CaI3Na [R3c]; r2SCAN+rVV10; magnetic moment 0.0 Bohr magnetons per atom
TaSeS [P63mc]; r2SCAN+D4 (remark: the magnetic order is undecided); magnetic moment 0.2 Bohr magnetons per atom
GaGeLaRu2 [I4mm]; PBEsol; magnetic moment 0.0 Bohr magnetons per atom
CsPHF5 [P1]; r²SCAN; magnetic moment 0.0 Bohr magnetons per atom
C3Cl2Hf4 [P-3m1]; r2SCAN+rVV10; magnetic moment 0.0 Bohr magnetons per atom
B2F7K [Pc]; r2SCAN+rVV10; magnetic moment 0.0 Bohr magnetons per atom
ordered YMg0.5Cd0.5Pb [Immm]; r²SCAN; magnetic moment 0.0 Bohr magnetons per atom
AlCl6KRb2 [Fm-3m]; r2SCAN+rVV10; magnetic moment 0.0 Bohr magnetons per atom
AgPSr [P63/mmc]; r2SCAN+rVV10; magnetic moment 0.0 Bohr magnetons per atom
BaNi2Si [P63/mmc]; r²SCAN; magnetic moment 0.0 Bohr magnetons per atom
zinc-blende CoO [F-43m]; r²SCAN; magnetic moment 0.0 Bohr magnetons per atom
AlTaO4 [Pbcn]; HSE06; magnetic moment 0.0 Bohr magnetons per atom
B2SnZr2 [P-6m2]; PBEsol; magnetic moment 0.0 Bohr magnetons per atom
LiNaO [P63/mmc]; r²SCAN; magnetic moment 0.0 Bohr magnetons per atom
F6GaHgLi [P-31c]; r²SCAN; magnetic moment 0.0 Bohr magnetons per atom
BaGeNi2 [Pnma]; r²SCAN; magnetic moment 0.0 Bohr magnetons per atom
LiTeF5 [C2]; r²SCAN; magnetic moment 0.0 Bohr magnetons per atom
SrHf3S6 [C2/m]; r²SCAN; magnetic moment 0.0 Bohr magnetons per atom
Cu2NaSi [R-3m]; r²SCAN; magnetic moment 0.0 Bohr magnetons per atom
ordered K0.5Na0.5LiCO3 [P-3]; r2SCAN+rVV10; magnetic moment 0.0 Bohr magnetons per atom
CuGa3La [I4mm]; r²SCAN; magnetic moment 0.0 Bohr magnetons per atom
strontium aluminosilicate [C2/c]; r2SCAN+rVV10; magnetic moment 0.0 Bohr magnetons per atom
S3TaTi2 [P-6m2]; r²SCAN; magnetic moment 0.0 Bohr magnetons per atom
cotunnite-type lead bromide; optB86b-vdW; magnetic moment 0.0 Bohr magnetons per atom
TlSr2BiS4 [P21/m]; r2SCAN+rVV10; magnetic moment 0.0 Bohr magnetons per atom
HfSiTi [I4/mmm]; PBEsol; magnetic moment 0.0 Bohr magnetons per atom
Au2GaMg [P63/mmc]; r²SCAN; magnetic moment 0.0 Bohr magnetons per atom
Th2TiOsIr2Al8 [Cmcm]; r²SCAN; magnetic moment 0.0 Bohr magnetons per atom
Y2(C2O4)3 [C2/m]; HSE06; magnetic moment 0.0 Bohr magnetons per atom
Tl4CdTe3 [I4/mcm]; r2SCAN+rVV10; magnetic moment 0.0 Bohr magnetons per atom
PtSe [R-3]; r²SCAN; magnetic moment 0.0 Bohr magnetons per atom
B3Be2O24P7 [C222]; r2SCAN+rVV10; magnetic moment 0.0 Bohr magnetons per atom